Ag2Rh4Ir6Sb8Te7Se9 (P3)
functional: r2SCAN+rVV10
bulk modulus: 119 GPa

BaRu2Si2 (Fddd), (101) surface
functional: r²SCAN
specific surface energy: 1.33 J m⁻²

hexagonal Nb$_{2}$Te$_{3}$ (P6$_{3}$/mmc)
functional: rev-vdW-DF2
crystal density: 7.66 g/cm^3
energy relative to competing phases: 102 meV atom⁻¹
density of states at the Fermi level: 0.47 per eV per atom

trigonal CsNa$_{2}$Sn$_{3}$Sb$_{3}$ (P3m1)
functional: r2SCAN+rVV10
shear modulus of elasticity: 16 GPa
elastic modulus: 39 GPa